Computed values

Crystal, Space group, Functional, Enthalpy of formation [eV/atom]
rhombohedral Sc2Rh2Zn15, "R-3m, #166", r²SCAN, -0.29
FeCoP, P-62m, r²SCAN, -0.42
tetragonal Fe3Pd, "P4/mmm, #123", r²SCAN, -0.05
monoclinic Ni3Pd4Cu2, "C2/m, #12", r²SCAN, 0.02